Computed values

We ran DFT (r2SCAN) on the (0 0 1) surface of MnHfSi in Pnma (top layer Mn, then Si) and found that its work function is 4.14 eV. We ran DFT (r2SCAN) on the (1 0 1) surface of Sn2CoFe in P2/m (top layer a half layer of Sn, then a half layer of Fe, a half layer of Sn and 2 Sn) and found that its work function is 4.31 eV. We ran DFT (r2SCAN) on the (0001) surface of Y8SiAs4S3 in R-3m (top layer SiS3, then 4 Y) and found that its work function is 5.90 eV. When the (11-20) surface of Sn2Ti6P in P-62m (top layer 2 Ti, then Sn2P) is calculated with DFT (r2SCAN), the work function is 3.69 eV. We ran DFT (r2SCAN) on the (1 0 0) surface of V8N in P42/mnm (top layer V, then V and 2 V) and found that its work function is 4.75 eV. We ran DFT (r2SCAN) on the (1 1 0) surface of AuCoBa2N in P4/mmm (top layer a half layer of Ba, then CoAuN) and found that its work function is 2.24 eV. When the (1 -1 1) surface of SnIn5Sb3Te in P1 (top layer SnSb3Te, then 5 In) is calculated with r2SCAN+rVV10, the work function is 5.20 eV. We ran DFT (r2SCAN) on the (1 0 0) surface of CuHo2Ge6 in Amm2 (top layer CuGe4, then Ho2Ge2) and found that its work function is 4.89 eV. When the (1 0 1) surface of RuTa2 in I4/mmm (top layer Ta, then Ru) is calculated with DFT (r2SCAN), the work function is 3.43 eV. We ran DFT (r2SCAN) on the (1 1 0) surface of Au3CuSc2 in P4mm (top layer Au3CuSc2, then Au3CuSc2) and found that its work function is 4.16 eV. We ran DFT (r2SCAN) on the (11-21) surface of InCuLa in P-62m (top layer a half layer of CuIn, then La) and found that its work function is 3.44 eV. When the (0 0 1) surface of Al4PdLa in Cmcm (top layer Al, then Al and LaPdAl) is calculated with DFT (r2SCAN), the work function is 4.28 eV. When the (0 0 1) surface of Rh5La2B4 in Fmmm (top layer 2 B, then La) is calculated with DFT (r2SCAN), the work function is 2.26 eV. We ran DFT (r2SCAN) on the (0 0 1) surface of InAu4Hf in C2/m (top layer Au, then Au and Hf) and found that its work function is 4.60 eV. When the (110) surface of TiFeRhAl in F-43m (ending in TiFeRhAl over TiFeRhAl) is calculated with DFT (r2SCAN), the work function is 4.49 eV. We ran DFT (r2SCAN) on the (10-11) surface of Sn2Ni2TiSc in R3m (top layer Ni, then Sn) and found that its work function is 4.18 eV.